HISS gives an O vacancy near the (11-20)-oriented 4H-SiC/SiO<sub>2</sub> interface (distance to interface 1 = 2.0 Å, in a-SiO<sub>2</sub>, Si coordination number 2) (remark: one site in one model; a metastable level in HSE06; the defect moves or rebonds away from this site; a nearby site is lower; a lower state of another sort isn't counted; the carrier is trapped on other atoms nearby; not converged with the cell's size; the same calculation in HSE06 missed its lab check) a transition level above valence band of 4H-SiC (-1/-2) of 2.33 eV.